Q: What does r²SCAN give for Fe2Pt9Zn (P4/mmm, no. 123)?
A: The compression modulus is 245 GPa.

Task: estimate the r²SCAN result for Sr2Mn2O4Te (Pnma, no. 62).
Answer: VB1–VB2 splitting in the spin channel of the VBM 0.28 eV

Task: estimate the r2SCAN+U result for Ca2Cu(Te2O4F2)(TeO3)2 (P-1, no. 2).
Answer: E_f -1.87 eV per atom

Task: estimate the r2SCAN + SOC result for Li2VO2F (C2/m).
Answer: MAE per unit volume 0.20 MJ/m³ and MAE 0.066 meV per magnetic atom

Q: What does r²SCAN give for TaNiSi (Pnma)?
A: The volume-normalised absorption cross-section of a small spherical particle in water over 400–700 nm is 12 μm²/μm³ and the volume-normalised absorption cross-section of a small spherical particle in water over 700–1350 nm is 5.0 μm²/μm³.

Task: estimate the r²SCAN result for TmCo3P2 (Pmmn, no. 59).
Answer: 5d orbital population per Tm atom (occupied states) 2.4, 3d orbital population per Co atom (occupied states) 7.9, Co 3d-band center vs. EF (occupied states) -2.21 eV, 3p orbital population per P atom (occupied states) 3.7 and P 3p-band center vs. EF (occupied states) -5.23 eV

Q: What does r2SCAN+rVV10 give for La2SbS (P-3m1, no. 164)?
A: The 5d orbital population per La atom (occupied states) is 2.0, the La 5d-band center vs. EF (occupied states) is -2.87 eV, the 4f orbital population per La atom (occupied states) is 0.2, the La 4f-band center vs. EF (occupied states) is -1.99 eV, the 5s orbital population per Sb atom (occupied states) is 1.5 and the Sb 5s-band center vs. EF (occupied states) is -8.85 eV.

Task: estimate the r²SCAN result for Hf2InN (R-3m).
Answer: mean imaginary part of the interband dielectric function from 800 to 2500 nm 26

Task: estimate the r²SCAN result for In2WO6 (Pnnm, no. 58).
Answer: theoretical bandgap energy 2.89 eV

Task: estimate the r²SCAN result for LaY2Pd2AgIn3 (Amm2).
Answer: In-5p N(EF) per eV per In atom 0.61

Task: estimate the r²SCAN result for C12H15NO (P21, no. 4).
Answer: band gap Eg neglecting spin-orbit coupling (r2SCAN) 3.96 eV

Q: What does r²SCAN give for Tb2Pd2Pb (P4/mbm, no. 127)?
A: The volume-normalised absorption cross-section of a small spherical particle in water over 400–700 nm is 15 μm²/μm³ and the volume-normalised absorption cross-section of a small spherical particle in water over 700–1350 nm is 6.3 μm²/μm³.

Task: estimate the r2SCAN+rVV10 shifted to the HSE06 gap result for NaLiTl2I4 (P2/m, no. 10).
Answer: long-wavelength refractive index 2.19, ε_inf 4.80, refractive index n (λ = 589 nm) 2.31, Δn(λ → ∞) 0.109, birefringence at a wavelength of 589 nm 0.139 and Abbe value 14

Task: estimate the r²SCAN result for BaErF5 (C2/c) (remark: 4f levels left out).
Answer: energy above the ground-state hull 6 meV per atom and density 6.47 g/cm3

Task: estimate the r2SCAN+rVV10 result for C7H4BrN (P21/c, no. 14).
Answer: 4p orbital population per Br atom (occupied states) 5.0 and occupied Br 4p band centre relative to the VBM -1.97 eV

Task: estimate the HSE06 result for CaTm2S4 (Pnma, no. 62) (remark: 4f levels left out).
Answer: theoretical bandgap energy 2.44 eV